Computed values

Formula  Symmetry  Theory  Remark  Electronic density of states near the Fermi level (within about 0.2 eV) [states/eV per atom]
Ag2CuAl3  P3m1  WC  doubtful  0.250
Ta3MoC4  Pm-3m  DFT (PBEsol)  -  0.396